compound & space group & case & theory & work function [eV] \\
\hline
D024 TiPd3 & P63/mmc & (10-11) surface, ending in 2 Pd over TiPd3 & DFT (r2SCAN) & 4.64 \\
(110) cubic MnRh surface & Pm-3m & top layer MnRh, then MnRh & DFT (r2SCAN) & 4.57 \\
(10-11) hexagonal Laves phase Cr2Ta surface & - & top layer TaCr, then Cr & DFT (r2SCAN) & 4.11 \\
(112) tetragonal Ga2LaPd2 surface & P4/nmm & top layer PdGa, then La2Pd2Ga2 & DFT (r2SCAN) & 3.72 \\
(010) orthorhombic Ge2RuSc surface & Pbam & top layer 2 Ge, then 2 Sc & DFT (r2SCAN) & 3.68 \\
(001) orthorhombic BiS2Sc4 surface & Cmcm & top layer Sc, then S, Sc and S & DFT (r2SCAN) & 3.10 \\
Y3Ag2Zn9 & Immm & (011) surface, ending in half a plane of Zn over Zn and YAgZn & DFT (r2SCAN) & 4.04 \\
Ca2Cu5Al5 & Pmmm & (011) surface, ending in 2 Cu over CuAl3 & DFT (r2SCAN) & 4.41 \\